At the HSE06 level, tetragonal Pd₅SY (space group P4/mmm) (remark: doubtful: it includes the strain energy of another functional's geometry) shows an E_form of -0.77 eV atom⁻¹.
At the TM level, Lu3NiGa2Al3 (space group P-62m) (remark: doubtful: it includes the strain energy of another functional's geometry) shows an E_form of -0.69 eV atom⁻¹.
According to PBEsol, tetragonal Al₃Ta₄ (space group I4/mmm) has an E_form of -0.12 eV atom⁻¹.
At the PET-OMat-S (machine-learned potential) level, hexagonal La₃Mg₃PdPt₂ (space group P6̄2m) shows an E_form of -0.83 eV atom⁻¹.